Computed values

| Compound | Space group | System | Functional | Remark | Result |
|---|---|---|---|---|---|
| Pt2GeSi | Pmn21 | - | DFT-PBE | - | electronic DOS in a window of about ±0.2 eV centered on the Fermi energy 0.243 states/eV per atom |
| ZnInGaTe4 | #82 | - | DFT-PBEsol | - | computed widest gap in the density of states around EF 0.967 eV; computed energy gap between occupied and unoccupied states 0.967 eV |
| LaBi2FeO6 | #146 | - | PBE+U | - | largest local magnetic moment (spin contribution) 3.886 μB |
| chalcopyrite-type ZnSnSb2(110) surface | - | 4.4 Å film | DFT-PBEsol | - | EA 4.32 eV |
| NbWGeSi3(010) surface | #38 | 4.6 Å film | DFT-PBEsol | - | electronic DOS in a window of about ±0.2 eV centered on the Fermi energy 0.723 states/eV per atom |
| BeCdSi2P4 | #82 | neutral missing Cd atom, 32-atom cell | DFT-r2SCAN | doubtful: the moment doesn't fit the electron count, so bands are partly filled on this k-mesh | net spin magnetisation per cell 1.795 μB; largest local magnetic moment (spin contribution) 0.197 μB |
| ordered Si0.25Ge0.75 | #9 | - | GFN1-xTB (tight binding) | - | electronic DOS in a window of about ±0.4 eV centered on the Fermi energy 0.175 states/eV per atom; ΔE_mix vs. Ia-3 Si and Ia-3 Ge -43.01 meV/atom |
| Ga4TeSeS2 | #156 | Sb-on-Te substitution, 1 in 4 | PBE+D3(BJ) | doubtful: the moment doesn't fit the electron count, so bands are partly filled on this k-mesh | computed energy gap between occupied and unoccupied states 0.000 eV |